Simulation summary

r²SCAN predicts that Mg3Be4P4H2 (R-3m) has a volume of 13.1 Å³/atom.
r²SCAN predicts that Sr5O(PO4)3 (P63/m) has a net moment of 0.00 μB/atom.
r²SCAN gives the (021) surface of LaSn2Se2I3 (Cmcm) a surface energy of 0.09 J/m2.
r²SCAN+rVV10 gives the (0001) face of YSbSi2As8Te6 (P3) a surface energy of 0.11 J/m2.
r²SCAN predicts that the (1 1 0) face of B2 iron rhodium (slab: large) has an adsorption energy of F by r2SCAN of -0.99 eV.
r²SCAN predicts that AlB31N32 (P-43m) has a density of 3.50 g/cm³, an energy above competing phases of 102 meV/atom and a cohesive energy of 6.73 eV/atom.
HSE06 predicts that Pb2ZrO4 (P42/mbc) has an energy of formation of -2.13 eV/atom.
r²SCAN gives the (01-15) face of MgCu3 (R3m) a surface energy of 1.45 J/m2.
PBEsol predicts that Fe8Co16Sn7B (Fm-3m) has a largest atomic moment of 2.78 μB, a magnetisation of 1.21 T, a size of the spin polarisation at Fermi level of 50 % and a lead of parallel spins over the best other order of 46 meV per magnetic atom.
r²SCAN predicts that LiNb6O12 (P-1) has a density of 5.84 g/cm³, an energy above competing phases of 68 meV/atom, a cohesive energy of 6.59 eV/atom and a states at Fermi level of 0.23 per eV per atom.
r²SCAN+rVV10 predicts that Se2S7 (P3121) has a volume of 27.7 Å³/atom.
r²SCAN+rVV10 predicts that NaBiSe2 (R-3m) has a shear modulus of 25 GPa and a Young's modulus of 63 GPa.
HSE06 predicts that MgCdSn2As4 (I-4) has a calculated band gap of 0.84 eV.
r²SCAN predicts that SnTa4O11 (P2/c) has an energy of formation of -2.90 eV/atom.
r²SCAN gives Mg5Mn2Fe3H20 (R3) a net moment of 0.17 μB/atom.
r²SCAN predicts that NaCaSb (F-43m) has a volume of 33.2 Å³/atom.
r²SCAN+rVV10 predicts that LiAg2SbSeS3 (Cm) has a net moment of 0.00 μB/atom.
r²SCAN gives Sr7Cu16ZnO24 (P1) a net moment of 0.00 μB/atom.
r²SCAN gives GdHf16Ta(CN2)9N18 (P3m1) (remark: the magnetic order is undecided) a net moment of 0.11 μB/atom.
r²SCAN+rVV10 gives BaPbSb2(PO4)4(P2O7) (P3) a net moment of 0.00 μB/atom.
r²SCAN gives the (0 0 1) face of BaPt2Sn (Pmmn) a work function of 1.76 eV.
r²SCAN gives V4WMo3O22 (P1) a density of 3.97 g/cm³, an energy above competing phases of 29 meV/atom and a cohesive energy of 5.80 eV/atom.
r²SCAN+rVV10 gives ZnBe3Te4 (Pmn21) a density of 5.27 g/cm³, an energy above competing phases of 12 meV/atom and a cohesive energy of 3.39 eV/atom.
r²SCAN predicts that Pd6Se (P4/mmm) has an energy of formation of -0.10 eV/atom.
r²SCAN+D4 gives Hg3Bi2Sb2 (R-3m) an energy of formation of 0.03 eV/atom.
r²SCAN predicts that B11 TiAg (P4/nmm) has a shear modulus of 47 GPa and a Young's modulus of 124 GPa.
r²SCAN predicts that perovskite gadolinium nickelate (Pnma) has a volume of 10.8 Å³/atom.
r²SCAN gives the (0 1 0) face of LaTh2Ni (Pnma) (remark: on (010), C next to Th, H to La and Th) an energy of CH4's fragments side by side in r2SCAN of -0.75 eV.
r²SCAN predicts that Ti8Ga5C4 (P-6m2) has an energy of formation of -0.79 eV/atom.
r²SCAN gives the (1 0 0) face of ordered Sr0.5Ca0.5Ni2 (F-43m) a surface energy of 1.04 J/m2.
r²SCAN predicts that LaNi2Pt3 (P6/mmm) has a root-mean-square Fermi velocity of 3.54 10⁵ m/s, a plasma frequency along a of 3.68 eV, a plasma frequency along b of 3.68 eV and a plasma frequency along c of 3.85 eV.
B3LYP gives PtSn12Ge11O48 (Cmmm) a calculated band gap with spin-orbit coupling of 2.66 eV, a density of 6.69 g/cm³ and an energy above competing phases of 79 meV/atom.